Calculated properties

Ag2Cu2Al (R3m), +0.8% biaxial strain in the (0001) plane
functional: PET-OMAD-S (machine-learned potential)
energy relative to the unstrained cell: 1.137 meV/atom
mean in-plane stress, positive in tension: 1.581 GPa